Calculated properties

Compound  Space group  System  Method  Result
RbYTe2  P63/mmc  electrons in the conduction band  HSE06 + SOC  S (600 K, doping 1e+18 cm⁻³) -618 μV/K; S (600 K, doping 1e+19 cm⁻³) -420 μV/K; S (600 K, doping 1e+20 cm⁻³) -228 μV/K; S (600 K, doping 1e+21 cm⁻³) -83 μV/K
Al5O3N3  Pmm2  -  r2SCAN  largest ω_LO among the polar modes 1083 cm-1
L12 TaIr3  -  -  PBEsol + SOC  bulk resistivity at room temperature 9.8 μΩ cm
PBr7  Pnma  -  r2SCAN and r2SCAN+rVV10  optical permittivity ε_opt 4.92; ε_ionic 4.92; index of refraction 2.22; birefringence δ 0.335; below-gap reflectance 0.143; electronic contribution to the polarizability 34.7 Å³ per formula unit